## cubic cadmium selenide in F-43m, (110) slab, thickness t = 11.0 Å
PBE+D3(BJ) results
IP: 5.69 eV
experimental value: CdSe (phase not stated): ionisation energy = 6.62 eV (single crystal, (110) face, 1x1 surface)

## GaP (gallium phosphide), thin (110)-oriented layer, roughly 10 Å in thickness, outermost P sites occupied by As
PBE0@PBE results
IP: 5.75 eV

## monoclinic MgSiO3 (magnesium metasilicate) in C2/m, (100) slab, thickness t = 20.7 Å
DFT (PBEsol) results
IP: 6.56 eV

## monoclinic ordered NiCl1.5Br0.5 in C2/m, 2D sheet, 2-layer stack
r2SCAN+rVV10 results
IP: 6.89 eV

## InN (indium nitride), (10-10) slab, thickness t = 12.4 Å
RPBE results
IP: 4.90 eV

## orthorhombic BaHfTe3 in Pnma, (100) slab, thickness t = 12.0 Å
PBE0@PBE results
IP: 5.76 eV

## orthorhombic AsIn3Sb2 in Imm2, (010) slab, thickness t = 6.8 Å
DFT (r2SCAN) results
IP: 4.97 eV

## trigonal ordered InAs0.5Sb0.5 in P3m1, (11-20) slab, thickness t = 6.7 Å
PBE+D3(BJ) results
IP: 4.98 eV

## orthorhombic CaF2 (calcium fluoride) in Pmc2_1, (010) slab, thickness t = 12.5 Å
DFT (r2SCAN) results
IP: 8.29 eV
experimental value: CaF2 (Fm-3m): ionisation energy = 11.96 eV (printed as work function, Fermi energy plus half the gap)

## corundum-type indium oxide in R-3c, (10-11) slab, thickness t = 4.6 Å
DFT (PBEsol) results
IP: 5.99 eV
experimental value: In2O3 (Ia-3): ionisation energy = 8.15 eV

## GeSiO4 in Cmmm, (010) surface, 9.2 Å film
PBE0@PBE results
IP: 9.28 eV

## Janus SSeSn in P3m1, 2D sheet, 1-layer-thick film
PBE+D3(BJ) results
remark: doubtful
IP: 5.97 eV